Simulation summary

an O vacancy near the interface of orthorhombic Hf0.5Zr0.5O2(100) on amorphous SiO2 (0.4 Å into the orthorhombic Hf0.5Zr0.5O2 from interface 2, at a site bonded to 1 Hf + 1 Zr, Fermi level at the VBM of orthorhombic Hf0.5Zr0.5O2, against O2 molecules) was studied in HSE06 hybrid DFT (remark: one site in one model; not checked against measurements), where its formation energy (charge +2) equals -2.83 eV, its formation energy (charge +1) equals 1.83 eV and its formation energy (charge 0) equals 6.35 eV.
Si on Al's site in rhombohedral LaAlO3 in R-3c was studied in r²SCAN with HSE06 band edges + a hydrogenic model with r²SCAN's band mass (remark: r2SCAN misplaces the host's 4f levels; the host's gap may be too narrow; this method missed its lab check), where its transition level above valence band (+1/0) equals 5.30 eV and its transition level below conduction band (+1/0) equals 0.01 eV.